{"formula": "FeCl2F6", "sg": "R-3", "case": "at 6 GPa", "xc": "SCAN+rVV10", "electronic DOS in a window of about ±0.2 eV centered on the Fermi energy [states/eV per atom]": 0.550, "spin polarization P close to the Fermi level [%]": 99.96, "largest on-site spin moment [μB]": 2.303}
{"formula": "LaGa", "sg": "Pm-3m", "xc": "DFT (PBEsol)", "electronic DOS in a window of about ±0.2 eV centered on the Fermi energy [states/eV per atom]": 0.657, "Fermi-surface average of v_F [10⁵ m/s]": 3.480}